First-principles data

PCl3 (P63) by N12-SX -> computed band-gap energy 5.37 eV
AgGa2BiTe2 (I-4m2) by MS2 -> computed band-gap energy 0.00 eV
Au$_{3}$Hf$_{2}$Mg (P4/mmm, no. 123) by r2SCAN+rVV10 -> computed band-gap energy 0.00 eV
SnBePAs (I2$_{1}$2$_{1}$2$_{1}$, no. 24) by optPBE-vdW -> computed band-gap energy 0.69 eV
Sn$_{3}$NiLa$_{2}$ (Pmm2, no. 25) by HSE06 -> computed band-gap energy 0.00 eV
NaAg4Cl5 (I4/mmm) by HSE06 -> computed band-gap energy 2.67 eV
wurtsalt ZrZnN$_{2}$, (0001)-plane biaxial strain: +3% by HSE06 -> computed band-gap energy 3.22 eV
Zr$_{2}$Hf (I4/mmm, no. 139) by PBEsol -> computed band-gap energy 0.00 eV [experimental value: Zr2Hf (phase not stated): band gap 0 eV (a metal, no gap)]
CaTiF$_{6}$ (calcium hexafluorotitanate) (Fm$\bar{3}$m, no. 225) by PBEsol -> computed band-gap energy 4.89 eV
InKO$_{2}$ (P$\bar{3}$m1, no. 164) by LDA -> computed band-gap energy 2.14 eV
AgSbSe$_{2}$ (silver antimony selenide) (Pnma, no. 62), in the unit cell of AgSbS$_{2}$ by v2-sregTM -> computed band-gap energy 0.91 eV [experimental value: unstrained AgSbSe2 (Fm-3m): band gap 0.58 eV (298 K)]
RuSrBa$_{2}$Se$_{6}$ (R$\bar{3}$, no. 148) by PBEsol -> computed band-gap energy 0.00 eV
K$_2$PbSnP$_2$ (P3m1, No. 156) by LAK -> computed band-gap energy 0.91 eV
Hg$_{5}$Se$_{4}$Te (R3m, no. 160), in the unit cell of Cd$_{5}$Se$_{4}$Te by PBEsol+D3(BJ)+U -> computed band-gap energy 0.00 eV
ZrRhBi (F-43m), on the lattice of ZrRhSb by GW (G0W0 from PBEsol) -> computed band-gap energy 1.44 eV
D019 SnMn$_{3}$ by r2SCAN -> computed band-gap energy 0.00 eV [experimental value: band gap 0 eV (a metal, no gap)]